Computed values

- Cd3ZnHg2O6 (space group C2/m): RPA@r2SCAN ΔEf -1.0 eV per atom